Crystal & Space group & Functional & Optical reflectivity R at 450 nm [%] & Optical reflectivity R at 550 nm [%] & Optical reflectivity R at 633 nm [%] & Optical reflectivity R at 650 nm [%] \\
\hline
NaPdH2 & P4/mmm & DFT (r2SCAN) & 37 & 61 & 50 & 50 \\